Calculated properties

compound  symmetry  system  theory  remark  result
reaction intermediate of NbBr<sub>5</sub> + BCl<sub>3</sub> → NbBr<sub>4</sub>Cl + BBrCl<sub>2</sub> (ligand exchange, gas phase)  -  on the singlet surface, new bonds made with the old ones still present  PW6B95-D3(BJ)//ωB97X-D3(BJ)  not checked against measurements  ΔH(298 K) relative to separated reactants 2.8 kJ/mol
β-gallium sesquioxide  C2/m, No. 12  iron–carbon defect pair (FeGa–CO), charge +3, spin 2, on the Ga site with 6 O at a mean 2.00 Å and the O site with 3 Ga at a mean 1.87 Å, about Cs symmetry, nucleus: Ga with 3 O at 1.82 to 1.91 Å, 2.64 Å from the atom with the most spin, mean of 2 alike  HSE  -  nuclear quadrupole coupling constant (NQCC) of gallium-69 -24.1 MHz; η 0.78; net spin within the atom's Voronoi cell 0.009 electrons; net p-electron spin within the atom's projector augmented-wave sphere 0.001 electrons; integrated d spin density inside the atomic PAW sphere 0.001 electrons
HfSiO4  I41/amd  N on O's site, net spin 1 μB at charge +2 and 0 μB at charge +1, in a metastable form at charge +2  HISS  one charge is never the lowest (negative U); the same atoms are lower as another defect; the spin is unsure; this method missed its lab check  (+1/+2) defect level above the top of the valence band 1.57 eV; (+1/+2) defect level below the bottom of the conduction band 6.64 eV
gaseous Ti(C5Me5)(OMe)2  -  name: dimethoxo(pentamethylcyclopentadienyl)titanium  binary-encounter-Bethe (BEB) theory on G0W0 levels//ωB97X-D3(BJ)  not checked against measurements  total electron-impact ionization cross section at the peak 41.3 Å²; electron energy at the ionization cross section maximum 74 eV